Calculated properties

According to PBE, CuNbO₃ in R3̄, No. 148 (remark: doubtful) has a mean NN distance of 1.951 Å, a c-axis lattice parameter of 14.59 Å and a minimum nearest-neighbour distance for Cu of 2.073 Å. According to r2SCAN, a sheet of SnTe2 has a mean NN distance of 2.954 Å, a vertical distance between the top and bottom atoms of 3.501 Å, a lattice parameter a of 4.121 Å and an average distance from the Te site to its 3 nearest neighbors of 2.954 Å. At the GLLB-SC level, PbNb₂O₆ in R3, No. 146 (+1% (0001) biaxial strain) (remark: doubtful) shows a mh* (harmonic average over directions) of 2.613 mₑ. At the MACE-MPA-0 (machine-learned potential) level, Pb₂TiNbO₆ in P4/mmm, No. 123 shows a lowest ω_opt(Γ) (< 0 if imaginary) of -71.96 cm⁻¹. According to PBE, CrNbCSi in R3m (+2% biaxial strain in the (0001) plane) has a DOS near EF (about ±0.2 eV) of 0.647 states/eV per atom, an average band velocity magnitude at EF of 3.016 10⁵ m/s, a DOS spin polarization near EF of 2.94 % and a largest single-site spin moment (m_max) of 1.852 μ_B. At the LDA level, MoTaS₄ in P6̄m2, No. 187 (under an applied pressure of 1 GPa) shows a calculated energy gap of 0.00 eV. At the PBE level, TiTa₂Ni₃ in P3̄, No. 147 shows a mean atomic volume of 14.1 Å3/atom. At the LDA level, Sn₂GeSeTe₂ in P3m1, No. 156 shows a mean atomic volume of 27.5 Å3/atom.